reaction RuCp2* → Ru(cyclo[CCHCHCHCH])(Cp)* + H* on Ru(0001) precovered with 3.8 NH per nm², supercell area of 1.59 nm² / optB88-vdW//rev-vdW-DF2 (remark: the same calculation in rev-vdW-DF2 missed its lab check on clean surfaces' barriers) / energy barrier for the surface reaction from the adsorbed initial state: 0.51 eV